Within DFT-r2SCAN, CaSnSb2S6 [C2/c] is found to have a heat of formation of -0.7 eV atom⁻¹.
Li2CrSi4O10 [P-1] was studied in r2SCAN+U+rVV10, where its mean atomic volume equals 11 Å³/atom.
Within DFT-HSE06, Bi2Pa2NpHfO12 [C2/m] (remark: the magnetic order is undecided) is found to have a largest site-resolved magnetic moment of 2.66 Bohr magnetons, a spontaneous magnetization of 0.00 T and a magnetic energy difference ΔE = E_other − EFM (lowest-energy other order) of 0.0 meV per magnetic atom.
CsFeO2 [Pbca] was studied in r2SCAN+U, where its elastic shear modulus equals 26 GPa and its E-modulus equals 68 GPa.
Within r2SCAN+DMFT at 600 K with a fixed double counting, B2 iron rhodium [Pm-3m] (double counting: fixed, bands: r2scan, kelvin: 600) is found to have a DMFT magnetic-ion character of the band-edge states (lesser of the two edge values, 0 if there is no gap or a broad band defines it) of 0.00 % and a site-averaged persistent magnetic moment μ_Fe in DMFT of 2.79 Bohr magnetons.
Co2Zn3Sb4 [P21] was studied in r2SCAN+rVV10, where its mean atomic volume equals 19 Å³/atom.
Within r2SCAN+rVV10, Bi3InTe6 [P21/m] is found to have a mean atomic volume of 36 Å³/atom.
Within HSE06+D3, MgNiFeSnSe4 [Pmm2] is found to have a calculated band gap Eg of 0.0 eV.
Pt2IrTe6 [P-3m1] (no spin) was studied in r2SCAN+rVV10, where its mean atomic volume equals 25 Å³/atom.
Within r2SCAN+U, MgTi5O10 [P21] is found to have a K0 of 177 GPa.
The (111) surface of ZnIr2W2O10 [P42/mnm] was studied in DFT-r2SCAN (remark: may be polar), where its surface energy per unit area equals 1.5 J m-2.
Within DFT-r2SCAN, TaWMn3Si [P63mc] is found to have a magnetic moment of 0.0 Bohr magnetons per atom.